Calculated properties

We ran PBEsol+D3(BJ) on AgAuZnCl4 (No. 82) (remark: doubtful: it includes the strain energy of another functional's geometry) and found that its energy of mixing ΔE_mix (reference states: Ag2ZnCl4 and Au2ZnCl4, both in space group I-4) is -0.825 meV atom⁻¹.